The V(O) defect in monoclinic HfO2 [P2_1/c, monoclinic] (charge -2, spin 1, on the O site with 4 Hf at a mean 2.20 Å, about C1 symmetry, nucleus: Hf with 6 O at 2.06 to 2.28 Å, 3.86 Å from the atom with the most spin) was studied in DD-PBE0 on HSE06 geometries (remark: hardly checked against measurements for such a metal; the ground state is unsure; the orbital term is left out, and may be large; the isotropic part lacks core polarization), where its isotropic ¹⁷⁷Hf hyperfine coupling a equals 22.3 MHz and its axial ¹⁷⁷Hf hyperfine coupling b (A∥ = a + 2b) equals 2.52 MHz.